- VN (P63/mmc, hexagonal), under an applied pressure of 9 GPa: PBE density of states at the Fermi energy 0.480 states/eV per atom
- ordered In0.5Al0.5As0.25Sb0.75 (R3m, rhombohedral): PBE average volume per atom 32 Å3/atom
- ordered Hf0.25Zr0.25Ti0.5S2 (Pm, monoclinic): PBEsol (remark: doubtful) directionally averaged hole effective mass (harmonic mean) 0.435 m_0
- Hg3AsSe4I, 2D form, biaxial strain ε_∥ = +0.5%: GLLB-SC calculated lowest direct band-gap energy E_dir 3.122 eV
- HfZr2TiO8 (Pm): MACE-MPA-0 (machine-learned potential) average volume per atom 12 Å3/atom
- Ta3WMo2 (Amm2, orthorhombic): EAM (force field) average volume per atom 17 Å3/atom
- Pb2AlNbO6 (P4/mmm): PBE directionally averaged hole effective mass (harmonic mean) 0.433 m_0
- Mn5In3B (P63/mcm, hexagonal): PBE unit-cell edge length a 7.850 Å, cell parameter along the c axis 5.243 Å
- V4Ni4GaSi3 (P-43m, cubic): PBE (remark: doubtful) electronic density of states near the Fermi level (within about 0.4 eV) 0.906 states/eV per atom, spin polarization near the Fermi level 62.64 %
- ordered Ta0.5Nb0.5N (P-6, hexagonal): PET-OMAD-S (machine-learned potential) incompressibility 286 GPa
- K2TaVO6 (Fm-3m, cubic): GW (G0W0@PBEsol) calculated VBM–CBM gap 1.5 eV
- NaHZnSiO4 (P212121), +2.25% biaxial strain in the (100) plane, other dimensions held: HSE06@PBE calculated VBM–CBM gap 5.3 eV